Calculations on BaPbCdO2Br2 [Cm, #8] with r2SCAN+rVV10 yield a V/N of 24.1 Å³/atom.
With MEAM (force field), we obtain for L12 Ni3Co [Pm-3m] (+2.4% biaxial strain in the (001) plane) a strain energy per atom of 9.173 meV/atom and a mean in-plane stress σ∥ (positive = tensile) of 5.410 GPa.